Computed values

amorphous InGaZnO4 with a low mass density of 4.75 g cm⁻³, O atom (bonded to 1 In and 2 Ga at 1.84 to 2.11 Å), defect-free, melt-quenched sample 2
functional: r2SCAN
remark: such values missed their lab check; a learned potential made the glass
C_Q(¹⁷O): 4.86 MHz
EFG tensor asymmetry: 0.30

amorphous InZnO_x (In/Zn = 1/3), O atom (bonded to 2 In and 2 Zn; to 3 In and 2 Zn without the defect; 2.83 Å from the defect) at an O vacancy holding one H (charge +1; as H on metal; the missing O was bonded to 1 In and 3 Zn; nearest metals Zn at 2.0 Å, Zn at 2.0 Å, In at 2.4 Å, Zn at 2.4 Å and Zn at 3.2 Å)
functional: LAK on r2SCAN geometries
remark: such values missed their lab check; a learned potential made the glass
C_Q(¹⁷O): 1.47 MHz

amorphous indium gallium zinc oxide with an atomic ratio of In:Ga:Zn = 1:4:1, O atom (bonded to 1 In, 1 Ga and 1 Zn; 3.74 Å from the defect) at interstitial H (charge -1; as H on metal; nearest metals Ga at 1.6 Å, Ga at 1.7 Å, Ga at 2.9 Å, Ga at 3.1 Å and Ga at 3.2 Å)
functional: LAK on r2SCAN geometries
remark: such values missed their lab check; a learned potential made the glass; usually not the lowest form at this charge; the sign means little, as η is near 1
C_Q(¹⁷O): -4.61 MHz

amorphous indium gallium zinc oxide with an atomic ratio of In:Ga:Zn = 3:2:1, O atom (bonded to 2 In and 2 Ga; 3.96 Å from the defect) at an O vacancy (charge 0; the missing O was bonded to 3 In and 1 Ga; nearest metals Ga at 1.4 Å, In at 1.8 Å, In at 2.3 Å, In at 2.9 Å and Ga at 3.7 Å)
functional: HSE06 on r2SCAN geometries
remark: such values missed their lab check; a learned potential made the glass; the structure isn't a minimum in HSE06
C_Q(¹⁷O): 3.11 MHz

amorphous form of In2O3, O atom (bonded to 4 In; to 3 In without the defect; 3.28 Å from the defect) at interstitial H (charge -1; as a hydroxyl; nearest metals In at 2.6 Å, In at 2.6 Å, In at 2.8 Å, In at 2.9 Å and In at 3.0 Å)
functional: HSE06 on r2SCAN geometries
remark: such values missed their lab check; a learned potential made the glass; it may ionize in a larger cell; metals trap two of the electrons, and in HSE06 such forms are almost never as stable as charge +1; includes a lasting rearrangement of the glass
C_Q(¹⁷O): 2.31 MHz

amorphous In-Ga-Zn oxide (In:Ga:Zn = 3:1:1), O atom (bonded to 2 In, 1 Ga and 1 Zn at 1.91 to 2.24 Å) (the higher in coupling of 2 such), defect-free, quenched sample 1
functional: r2SCAN with semicore states
remark: such values missed their lab check; a learned potential made the glass
C_Q(¹⁷O): 2.88 MHz

amorphous indium gallium zinc oxide with an atomic ratio of In:Ga:Zn = 4:2:3, O atom (bonded to 2 In and 1 Ga; 3.27 Å from the defect) at an O vacancy holding two H (charge 0; as two H on metals; the missing O was bonded to 4 In; nearest metals In at 2.1 Å, In at 2.2 Å, In at 2.6 Å, In at 2.6 Å and In at 3.3 Å)
functional: HSE06 on r2SCAN geometries
remark: such values missed their lab check; a learned potential made the glass
C_Q(¹⁷O): 4.41 MHz

amorphous InGaO_x (In/Ga = 1/1), O atom (bonded to 2 In and 1 Ga; 3.50 Å from the defect) at an O vacancy (charge 0; the missing O was bonded to 1 In and 2 Ga; nearest metals Ga at 1.6 Å, In at 2.2 Å, Ga at 3.1 Å, Ga at 3.7 Å and In at 3.8 Å)
functional: LAK on r2SCAN geometries
remark: such values missed their lab check; a learned potential made the glass
C_Q(¹⁷O): 4.84 MHz

amorphous In-Ga-Zn oxide (In:Ga:Zn = 2:2:1), O atom (bonded to 2 In, 1 Ga and 1 Zn; to 2 In and 1 Ga without the defect; 3.89 Å from the defect) at interstitial H (charge +1; as a hydroxyl; nearest metals Zn at 2.4 Å, Zn at 2.4 Å, In at 2.7 Å, In at 3.4 Å and Ga at 3.5 Å)
functional: r2SCAN
remark: such values missed their lab check; a learned potential made the glass
C_Q(¹⁷O): 3.78 MHz
EFG tensor asymmetry: 0.68

amorphous Ga-Zn oxide (Ga:Zn = 5:1), O atom (bonded to 3 Ga; 2.83 Å from the defect) at an O vacancy holding one H (charge -1; as H on metal; the missing O was bonded to 3 Ga; nearest metals Ga at 1.6 Å, Ga at 1.8 Å, Ga at 2.1 Å, Ga at 3.4 Å and Ga at 3.4 Å)
functional: HSE06 on r2SCAN geometries
remark: such values missed their lab check; a learned potential made the glass; metals trap two of the electrons, and in HSE06 such forms are almost never as stable as charge +1
C_Q(¹⁷O): 5.36 MHz

amorphous indium gallium zinc oxide with an atomic ratio of In:Ga:Zn = 2:1:2, O atom (bonded to 2 In and 2 Zn; 3.49 Å from the defect) at an O vacancy holding one H (charge +1; as H on metal; the missing O was bonded to 3 In and 1 Zn; nearest metals Zn at 1.8 Å, In at 2.2 Å, In at 2.4 Å, In at 2.6 Å and In at 3.2 Å)
functional: HSE06 on r2SCAN geometries
remark: such values missed their lab check; a learned potential made the glass
C_Q(¹⁷O): 3.89 MHz

amorphous InZnO_x (In/Zn = 1/1), O atom (bonded to 2 In and 2 Zn; to 1 In and 2 Zn without the defect; 2.69 Å from the defect) at interstitial H (charge -1; as H on metal; nearest metals In at 1.8 Å, Zn at 2.3 Å, Zn at 2.7 Å, Zn at 2.9 Å and Zn at 3.0 Å)
functional: LAK on r2SCAN geometries
remark: such values missed their lab check; a learned potential made the glass; usually not the lowest form at this charge; includes a lasting rearrangement of the glass; the sign means little, as η is near 1
C_Q(¹⁷O): -2.10 MHz